Computed values

BeZn4SeTe4 (Imm2), +1.5% biaxial strain in the (001) plane | r²SCAN | lattice constant a 4.254 Å | cell length b 21.41 Å | c lattice constant 5.811 Å | theoretical density 5.396 g cm⁻³ | average nearest-neighbor distance 2.522 Å | shortest Te–neighbor distance in the first coordination shell 2.458 Å
MgZnSe2 (P-4m2) | r²SCAN | lattice constant a 4.094 Å | c lattice constant 5.827 Å | theoretical density 4.209 g cm⁻³ | average nearest-neighbor distance 2.493 Å | shortest interatomic distance involving Zn 2.472 Å
Ca2La4Pd3Pt3 (I4/mmm) | r²SCAN | lattice constant a 5.117 Å | c lattice constant 21.57 Å | theoretical density 9.055 g cm⁻³ | average nearest-neighbor distance 3.098 Å
ordered Hg0.25Zn0.75S (R3m) | r²SCAN | lattice constant a 3.884 Å | c lattice constant 38.63 Å | theoretical density 5.182 g cm⁻³ | average nearest-neighbor distance 2.352 Å